r2SCAN+rVV10 gives KCuMnTe3 (P21/m) a D(E_F) with spin-orbit interaction of 0.46 per eV per atom. r2SCAN+rVV10 gives La6AgTe5 (C2/m) a D(E_F) with spin-orbit interaction of 0.58 per eV per atom. r2SCAN predicts that Y4P3Te (P63/mmc) has a D(E_F) with spin-orbit interaction of 0.19 per eV per atom. r2SCAN predicts that WMo2Cr (P4/mmm) has a D(E_F) with spin-orbit interaction of 0.46 per eV per atom. r2SCAN gives HfRuPtZn (F-43m) a D(E_F) with spin-orbit interaction of 0.08 per eV per atom and a cohesion energy calculated with SO coupling of 5.44 eV/atom. r2SCAN gives Ca2Au3Ga (Pmm2) a D(E_F) with spin-orbit interaction of 0.48 per eV per atom. r2SCAN predicts that Hf9Re4Si (P63/mmc) has a D(E_F) with spin-orbit interaction of 0.63 per eV per atom. r2SCAN predicts that NiPt6Al2 (Fmmm) has a D(E_F) with spin-orbit interaction of 0.58 per eV per atom and a cohesion energy calculated with SO coupling of 5.37 eV/atom. r2SCAN+rVV10 gives TlAg2ZrBr8 (P2/m) a D(E_F) with spin-orbit interaction of 0.14 per eV per atom. r2SCAN+rVV10 gives BaLaCu2Sb2 (P-3m1) a D(E_F) with spin-orbit interaction of 0.50 per eV per atom. r2SCAN gives Ba2AuIn (P4/mmm) a D(E_F) with spin-orbit interaction of 0.58 per eV per atom. r2SCAN gives Ir4Zn2GaGe (P4/mmm) a D(E_F) with spin-orbit interaction of 0.17 per eV per atom. r2SCAN predicts that Rh5IrPt2 (I4/mmm) has a D(E_F) with spin-orbit interaction of 1.21 per eV per atom and a cohesion energy calculated with SO coupling of 5.41 eV/atom. r2SCAN+rVV10 gives AgCu2TeSe4 (I-42m) a D(E_F) with spin-orbit interaction of 0.61 per eV per atom. r2SCAN gives Ti2TaCu (P4/mmm) a D(E_F) with spin-orbit interaction of 1.06 per eV per atom and a cohesion energy calculated with SO coupling of 5.19 eV/atom. r2SCAN predicts that Mo2Rh6Pt (C2/m) has a D(E_F) with spin-orbit interaction of 0.90 per eV per atom. r2SCAN predicts that Rh5Zn2Sn (I4/mmm) has a D(E_F) with spin-orbit interaction of 0.51 per eV per atom. r2SCAN+rVV10 predicts that InW3Te3 (P63/m) has a D(E_F) with spin-orbit interaction of 0.05 per eV per atom. r2SCAN predicts that Sr2MgAu4Ge3 (P-4m2) has a D(E_F) with spin-orbit interaction of 0.42 per eV per atom. r2SCAN gives Sr2RhPdSn4 (Amm2) a D(E_F) with spin-orbit interaction of 0.39 per eV per atom. r2SCAN predicts that HfRhGe2 (Pbam) has a D(E_F) with spin-orbit interaction of 0.53 per eV per atom. r2SCAN predicts that Mo2Ni3Pt3 (Immm) has a D(E_F) with spin-orbit interaction of 0.80 per eV per atom. r2SCAN predicts that MnAu2Zn8 (Immm) has a D(E_F) with spin-orbit interaction of 0.29 per eV per atom. r2SCAN gives ZrIrIn5 (P4/mmm) a D(E_F) with spin-orbit interaction of 0.43 per eV per atom.